Computed values

formula & case & method & remark & result \\
\hline
Mn5 cluster adsorbed on clean NiAl(110) & energetically best mounded or standing shape & r2SCAN+rVV10 & the heaped form may be barely stable, or a saddle & minimum Mn–Mn distance within the cluster 2.55 Å; distance to the nearest surface Ni atom 2.44 Å; total Bader charge of the cluster 0.89 e; net Hirshfeld spin moment of the cluster 5.0 Bohr magnetons; adhesion energy relative to the free cluster frozen in its supported geometry (positive = bound) 8.88 eV \\
a 2-atom Mn cluster on bare wurtzite ZnO(10-10) & lowest flat-lying form & r2SCAN+rVV10 & - & minimum Mn–Mn distance within the cluster 3.03 Å; distance to the nearest surface O atom 2.05 Å; total Bader charge of the cluster 1.80 e; net Hirshfeld spin moment of the cluster 9.0 Bohr magnetons; adhesion energy relative to the free cluster frozen in its supported geometry (positive = bound) 4.96 eV \\